θ-TaN(0001) with 1 ML NH on the next-layer N sites, reaction N-H* + MoCl5 → N-MoCl4* + HCl, lateral cell area: 0.89 nm² by r2SCAN+rVV10 -> final-state (FS) bond length of the new Mo–N bond 1.81 Å